Computed values

ZrRhCuSi2 (space group I-4m2), neutral Cu vacancy, 25-atom cell; DFT (PBEsol); density of electronic states g(E) within roughly 0.4 eV on either side of the Fermi level: 0.482 states/eV per atom